Computed values

- trigonal ZrNbCGe (#164): PBEsol incompressibility 180 GPa